DFT results

Calculations on hydrolysis of the Ga–As bond in the GaAs cluster model Ga(OH)$_2$(H$_2$O)-AsH$_2$ by H2O in aqueous solution (microsolvated by 3 additional waters, hydrolysis in pure water) with r2SCAN-D4/SMD//B3LYP-D4 (remark: this method missed its lab check; the change with temperature is unreliable; rough, as its top isn't a saddle; the metal has fewer neighbors than in many solids, so may react far more easily than its film; the metal may hold too few waters; ωB97M-V's barriers on metals are below measured ones) yield a per-bond log10 TST rate (rate in s⁻¹) in water alone at T = 80 °C of -1.9 and a per-bond log10 TST rate (rate in s⁻¹) in water alone at T = 160 °C of -0.4. With r2SCAN-D4/SMD//B3LYP-D4, we obtain for aqueous Ge-Si scission with HF as the etching species (Ge(OH)$_2$F-SiH$_3$ cluster for SiGe) (1 M etchant, 3 more waters treated explicitly, associative channel) (remark: this method missed its lab check; the change with temperature is unreliable; ωB97M-V's barriers for Ge and SiGe are far above those from measured etch rates) a log₁₀(k$_{TST}$/s⁻¹) per bond (80 °C, [etchant] = 1 M) of -12.9. With ωB97M-V/C-PCM//B3LYP-D4, we obtain for the breaking of the In–O bond in the [In(OH)$_3$-OSi(OH)$_3$]⁻ cluster model of indium silicate by aqueous HF$_2$⁻ (with 3 extra explicit water molecules and 1 M etchant, route where the new group first attaches to the metal) (remark: this method missed its lab check; the change with temperature is unreliable; continuum solvation is poor at so high a charge; the metal has fewer neighbors than in many solids, so may react far more easily than its film; the metal may hold too few waters; ωB97M-V's barriers on metals are below measured ones; forms with a further bridge, which can be much lower, were left out) a log₁₀(k$_{TST}$/s⁻¹) per bond (80 °C, [etchant] = 1 M) of 9.3. With LC-ωPBE-D3(BJ)/SMD//B3LYP-D4, we obtain for the reaction of the OH⁻ anion with Ga(OH)$_2$(H$_2$O)–NH$_2$ (model compound for GaN) that cleaves the Ga–N linkage in water (3 more waters included explicitly, 1 mol dm⁻³ etchant, proceeds by hydrolysis) (remark: this method missed its lab check; the change with temperature is unreliable; the metal has fewer neighbors than in many solids, so may react far more easily than its film; the metal may hold too few waters; ωB97M-V's barriers on metals are below measured ones) a log₁₀(k$_{TST}$/s⁻¹) per bond (80 °C, [etchant] = 1 M) of 9.7.